Calculated properties

Ag2TcI6 [R-3] was studied in DFT-HSE06, where its calculated least direct gap equals 1.39 eV.
Within GW (G₀W₀@r2SCAN), Rb2SiF6 [Fm-3m] is found to have a calculated least direct gap of 12.51 eV, a quasiparticle weight at valence top of 0.83, a quasiparticle weight at conduction bottom of 0.91, a calculated band gap with spin-orbit coupling of 12.50 eV and a calculated least direct gap with spin-orbit coupling of 12.50 eV.
Pd2Al5 [C2/c] was studied in DFT-r2SCAN, where its interband ε2 (3 eV) equals 20 and its interband ε2 (5 eV) equals 6.1.
Ca3Zn9In2 [Immm] was studied in DFT-r2SCAN, where its electrons per atom (filled shells, Zn 3d) equals 10, its band centre from the Fermi level (filled shells, Zn 3d) equals -7.55 eV, its electrons per atom (filled shells, In 5s) equals 1.6, its band centre from the Fermi level (filled shells, In 5s) equals -5.93 eV, its electrons per atom (filled shells, In 5p) equals 3.4 and its band centre from the Fermi level (filled shells, In 5p) equals -2.97 eV.
Within DFT-r2SCAN, TiCoRhSi [F-43m] is found to have an interband ε2 (3 eV) of 21 and an interband ε2 (5 eV) of 14.
LiPb2BiTe4 [P2/m] was studied in r2SCAN+rVV10 shifted to the HSE06 gap, where its refractive index at 589 nm (at 52° from c) equals 4.58, its refractive index at 589 nm (along b) equals 4.72 and its refractive index at 589 nm (at 33° from a) equals 3.86.
Ba2Rh3O9 [I23] was studied in DFT-r2SCAN, where its mean Bader basin volume (Ba) equals 24.8 Å³, its mean Bader basin volume (Rh) equals 10.4 Å³ and its mean Bader basin volume (O) equals 13.1 Å³.
Within DFT-r2SCAN, HfNi7As2 [I4/mmm] is found to have an interband ε2 (0.5 eV) of 30, an interband ε2 (0.75 eV) of 39, an interband ε2 (1 eV) of 29, an interband ε2 (1.25 eV) of 31, an interband ε2 (1.5 eV) of 41 and an interband ε2 (2 eV) of 25.